DFT results

At the r2SCAN+D3(BJ) level, a neutral antimony-on-indium antisite defect (site 3 of 5) in Ga1 In5 P4 Sb2 (P3m1) (36-atom supercell, elemental reference states) shows a defect formation enthalpy ΔH_f of 1.77 eV.
At the HSE level, Ag3 In1 Mg2 (Cmmm) shows a near-Fermi-level density of states (DOS, window half-width ≈ 0.4 eV) of 0.212 states/eV per atom.
At the HSE level, Hf4 N2 Zn1 (P2₁/m) shows a near-Fermi-level density of states (DOS, window half-width ≈ 0.4 eV) of 0.244 states/eV per atom.
At the r2SCAN-L level, Co1 Cu2 Mo2 Rh3 (C222) (remark: doubtful: it includes the strain energy of another functional's geometry) shows an enthalpy of formation of -0.03 eV per atom.
At the r²SCAN level, the neutral gallium vacancy (next to 1 Ga, 2 Ir and 2 Rh) in Ga4 Ir1 La2 Rh3 (P4̄m2) (simulation box of 30 atoms) shows a near-Fermi-level density of states (DOS, window half-width ≈ 0.4 eV) of 0.476 states/eV per atom.
According to LAK, the (100) surface of Li2CN2 (I4/mmm) (5.5 Å film) has an ionisation energy of 5.04 eV.
According to GGA-PBEsol, Au2 I4 Rb1 Tl1 (I222) has a Debye temperature (elastic) of 69.25 K.
According to GW (G₀W₀@HSE06), O7 Pb1 Ti3 (P2₁/m) has a calculated bandgap of 4.03 eV.